the oxygen vacancy after addition of 2 H in the near-interface region of Al2O3 (amorphous) on In2O3(001) (bixbyite) (in the bixbyite In2O3 region, d = 2.4 Å from interface 1) was studied in DFT (r2SCAN) (remark: one site in one model; the passivant doesn't stay bonded at the defect; a nearby site is lower; a lower state of another sort isn't counted; its depth differs with its charge; the same calculation in HSE06 missed its lab check), where its charge-transition level (+4/+2) above the valence band edge of bixbyite In2O3 equals 1.24 eV.